At the LAK on r2SCAN geometries level, an O atom (bonded to 1 In, 1 Ga and 2 Zn; 2.82 Å from the defect) at interstitial H (charge -1; as H on metal; nearest metals Zn at 1.7 Å, Zn at 1.7 Å, Zn at 2.4 Å, Zn at 2.5 Å and Zn at 3.0 Å) in amorphous InGaZnO4 cooled from the melt at 270 K/ps (remark: such values missed their lab check; a learned potential made the glass; usually not the lowest form at this charge) shows a ¹⁷O NMR quadrupolar coupling parameter C_Q of 3.38 MHz.